DFT results

a-In-Ga-O (cation ratio In:Ga = 3:1), In atom (neighbours O at 2.09, 2.09, 2.18, 2.26, 2.28 and 2.32 Å; nearest metal Ga at 3.03 Å; 2.67 Å from the defect) at an O vacancy (charge +2; the missing O was bonded to 2 In and 2 Ga; nearest metals Ga at 2.0 Å, Ga at 2.1 Å, In at 2.6 Å, In at 2.7 Å and In at 3.6 Å) / r²SCAN (remark: such values missed their lab check, which had only other elements; a learned potential made the glass) / C_Q(¹¹⁵In) -248 MHz / asymmetry parameter η of the electric field gradient tensor 0.56
a-In-Ga-O (cation ratio In:Ga = 2:1), In atom (bonded to 7 O; 3.75 Å from the defect) at interstitial H (charge -1; as a hydroxyl; nearest metals Ga at 2.3 Å, In at 2.4 Å, In at 2.5 Å, In at 2.7 Å and In at 2.8 Å) / HSE06 on r2SCAN geometries (remark: such values missed their lab check, which had only other elements; a learned potential made the glass; it may ionize in a larger cell; metals trap two of the electrons, and in HSE06 such forms are almost never as stable as charge +1) / C_Q(¹¹⁵In) -199 MHz
amorphous In2O3 (a-In2O3), In atom (bonded to 6 O at 2.06 to 2.30 Å), defect-free quenched configuration #6 / r²SCAN (remark: such values missed their lab check, which had only other elements; a learned potential made the glass) / C_Q(¹¹⁵In) 146 MHz / asymmetry parameter η of the electric field gradient tensor 0.81
a-In-Zn-O (cation ratio In:Zn = 2:1), In atom (bonded to 5 O; 2.85 Å from the defect) at interstitial H (charge -1; as H on metal; nearest metals In at 2.0 Å, In at 2.1 Å, In at 2.8 Å, In at 3.0 Å and Zn at 3.0 Å) / HSE06 on r2SCAN geometries (remark: such values missed their lab check, which had only other elements; a learned potential made the glass; usually not the lowest form at this charge; includes a lasting rearrangement of the glass) / C_Q(¹¹⁵In) 161 MHz
a-In–Ga–Zn–O with cation ratio In:Ga:Zn = 3:1:1, In atom (bonded to 6 O at 2.07 to 2.35 Å) (the higher in coupling of 2 such), defect-free quenched configuration #7 / r²SCAN (remark: such values missed their lab check, which had only other elements; a learned potential made the glass; the sign means little, as η is near 1) / C_Q(¹¹⁵In) 203 MHz / asymmetry parameter η of the electric field gradient tensor 0.96
a-InGaZnO4 at a low density of 4.75 g/cm³, In atom (bonded to 4 O; to 5 O without the defect; 3.68 Å from the defect) at interstitial H (charge +1; as a hydroxyl; nearest metals Ga at 2.4 Å, Zn at 2.6 Å, In at 2.7 Å, Ga at 3.2 Å and Zn at 3.3 Å) / HSE06 on r2SCAN geometries (remark: such values missed their lab check, which had only other elements; a learned potential made the glass; includes a lasting rearrangement of the glass) / C_Q(¹¹⁵In) 607 MHz
amorphous In-Zn oxide (In:Zn = 5:1), In atom (bonded to 5 O at 2.05 to 2.23 Å), defect-free, quenched sample 5 / r²SCAN (remark: such values missed their lab check, which had only other elements; a learned potential made the glass; the sign means little, as η is near 1) / C_Q(¹¹⁵In) 257 MHz / asymmetry parameter η of the electric field gradient tensor 0.98
a-In–Ga–Zn–O with cation ratio In:Ga:Zn = 5:1:3, In atom (bonded to 5 O; 2.72 Å from the defect) at interstitial H (charge +1; as a hydroxyl; nearest metals Zn at 2.4 Å, Zn at 2.5 Å, Zn at 2.5 Å, In at 2.6 Å and In at 2.7 Å) / LAK on r2SCAN geometries (remark: such values missed their lab check, which had only other elements; a learned potential made the glass; the structure isn't a minimum in HSE06; includes a lasting rearrangement of the glass) / C_Q(¹¹⁵In) -208 MHz